When the rhombohedral TeO3(0001)/hexagonal MoTe2(0001) interface is calculated with r²SCAN+rVV10, the ideal work of separation is 1.24 J/m², the shortest nearest-neighbor distance across the interface is 1.90 angstrom and the interface dipole is 3.31 eV.
When the W(100) [Im-3m]/orthorhombic AlGaN2(010) [wurtzite (10-10)] interface is calculated with r²SCAN+rVV10 with HSE06 band edges (remark: this method failed a lab check: a barrier's change between two metals on one substrate), the n-type barrier height is 1.99 eV and the p-type barrier height is 2.40 eV.
We ran r²SCAN on Al6HfNi6Ta5 in Cm and found that its elastic shear modulus is 122 GPa and its tensile modulus is 303 GPa.
We ran r²SCAN+rVV10 on monolayer WSSe (S side down) on Ti(11-20) (remark: the sheet didn't stay whole) and found that its unrelaxed work of adhesion is 3.50 J/m², its interlayer distance is 1.69 angstrom, its work function Φ of the contact is 3.33 eV and its vacuum level shift on adding the 2D layer is 0.770 eV.
When the trigonal MgCl2(0001)/hexagonal MgTe(10-10) interface is calculated with r²SCAN+rVV10, the ideal work of separation is 0.124 J/m², the shortest nearest-neighbor distance across the interface is 3.62 angstrom and the interface dipole is -0.211 eV.
When the hexagonal WC(11-20)/orthorhombic W2C(010) interface is calculated with r²SCAN+rVV10, the ideal work of separation is 5.66 J/m², the shortest nearest-neighbor distance across the interface is 2.03 angstrom and the work function difference (WC minus W2C) is 0.138 eV.
When the cubic NaF(100)/hexagonal LiO(0001) interface is calculated with r²SCAN+rVV10, the ideal work of separation is 0.778 J/m², the shortest nearest-neighbor distance across the interface is 1.78 angstrom and the interface dipole is 0.854 eV.
When corundum-type O3Ti2 in R-3c (partner: Ag(111)) is calculated with r²SCAN, the W_adh with Ag(111) (DFT, r²SCAN) is 1.39 J/m², the r2SCAN wetting ratio with Ag(111) is 0.77 and the interfacial energy with Ag(111) (r2SCAN) is 1.35 J/m².
We ran r²SCAN+rVV10 on F-43m BN(110) on Ia-3 In2O3(110) and found that its ideal work of separation is 2.09 J/m², its shortest nearest-neighbor distance across the interface is 1.48 angstrom and its interface dipole is 2.19 eV.
When a bilayer with W0.25Mo0.75Te2 on top of ZrS2 is calculated with r²SCAN+rVV10 (remark: unreliable, as it has next to no gap), the Eb is 15.8 meV/Å², the interlayer distance is 3.57 angstrom and the interface dipole is -0.232 eV.
We ran r²SCAN on Mg2NdPt in Cmcm and found that its ΔEf is -0.74 eV/atom.
We ran r²SCAN+rVV10 with HSE06 band edges on trigonal GeO2(10-11) grown on cubic CuI(110) and found that its valence-band edge of GeO2 above that of CuI is -3.30 eV and its conduction-band edge of GeO2 above that of CuI is -0.428 eV.
We ran r²SCAN+rVV10 on the hexagonal Ti2AlN(0001)/cubic MgO(100) interface and found that its shortest nearest-neighbor distance across the interface is 2.42 angstrom and its interface dipole is 2.75 eV.
When the monoclinic ZrO2(11-1)/hexagonal CdSe(10-10) interface is calculated with r²SCAN+rVV10, the ideal work of separation is 0.648 J/m², the shortest nearest-neighbor distance across the interface is 2.37 angstrom and the interface dipole is -0.713 eV.
When Mo on Si(001) is calculated with r²SCAN with HSE06 band edges, the n-type barrier height is 0.436 eV and the p-type barrier height is 0.683 eV. Experiment gives Mo on Si a Schottky barrier for electrons of 0.68 eV (n-type Si) and a Schottky barrier for holes of 0.42 eV (p-type Si).
When a bilayer with MoSi2N4 on top of PtSe2 is calculated with HSE06 with r²SCAN's spin-orbit shift, the theoretical band gap Eg of PtSe2 is 1.74 eV and the theoretical band gap Eg of MoSi2N4 is 2.40 eV.